DFT results

We ran WC on goethite (HFeO₂) (space group Pnma) (biaxial ε∥ = +1%, (010) plane) and found that its net spin moment is 0.00 μ_B/atom. When AgAlTe2 (space group Amm2) (at 1 GPa) is calculated with PBE+D3(BJ), the unit-cell edge length a is 3.891 angstrom, the cell length b is 3.870 angstrom, the unit-cell edge length c is 13.47 angstrom, the ρ_calc is 6.388 g/cm^3, the mean nearest-neighbour (NN) spacing is 2.760 angstrom and the shortest Ag nearest-neighbour distance is 2.811 angstrom. When ZrSi₅C₆ (space group P3m1) is calculated with GFN1-xTB (tight binding), the CBM effective mass is 2.39 m_e. We ran SevenNet-l3i5 (machine-learned potential) on La₄FeCo₃Si₄ (space group I4̄2m) and found that its bulk modulus K is 44 GPa.